According to r2SCAN+D3(BJ)-ATM, CaGa2S2Te2 [C2, no. 5] has an average volume per atom of 28.5 Å^3/atom.
According to r2SCAN, CuAu-I GaAlAs2 has an average volume per atom of 22.8 Å^3/atom.
According to vdW-DF2, HfMo2O8 [P-3m1] (-3.6% biaxial strain in the (0001) plane) has an average volume per atom of 17.1 Å^3/atom.
At the HSE06 level, TaRuNi4 [F-43m, no. 216] (remark: doubtful) shows an average volume per atom of 12.1 Å^3/atom.